Simulation summary

KNi(CO3)2 (space group R-3) by r2SCAN+U => Ni quadrupolar coupling constant CQ (absolute value) 0.254 MHz, highest NQR transition frequency for Ni 0.127 MHz, EFG tensor eigenvalue Vzz for C 2.98 ×10²¹ V/m², EFG asymmetry parameter η at the C site 0.00, EFG tensor eigenvalue Vzz for O 10.5 ×10²¹ V/m², EFG asymmetry parameter η at the O site 0.47